Simulation summary

In3Ga4AlSe8 (space group P3m1); HSE06@PBE; calculated smallest direct gap: 1.296 eV
orthorhombic bismuth metasilicate (space group Cmc2₁), under +1.2% shear between [001] and [100]; PET-OMat-S (machine-learned potential); energy relative to the unstrained cell: 0.248 meV/atom; shear stress: 0.487 GPa
tetragonal FePt₃ (space group P4/mmm), P = 1.5 GPa; DFT (PBEsol); change in volume: -0.557 %
K3CrF7 (space group P4/mbm), spins ferromagnetic; DFT (PBE); formation energy: -2.73 eV/atom
CdSnSi2O7 (space group C2), +1.5% biaxial strain in the (001) plane; DFT (PBE); longest distance from Sn to its first shell of neighbours: 2.124 Å; strain normal to the (001) plane: -1.565 %
molybdenum disulfide, freestanding sheet, +3% uniaxial strain along the shortest lattice vector; r2SCAN meta-GGA; calculated smallest direct gap: 1.639 eV
tetragonal NbZrO₄ (space group P4̄m2), -0.5% isotropic strain within the (110) plane; MACE-MPA-0 (machine-learned potential); energy relative to the unstrained cell: 0.665 meV/atom; mean in-plane stress, positive in tension: -1.923 GPa
trigonal Sn₃SeTe₂ (space group P3̄m1), +2.4% isotropic strain within the (0001) plane; DFT (PBEsol) (remark: without LO-TO splitting); highest zone-center phonon frequency: 136 cm-1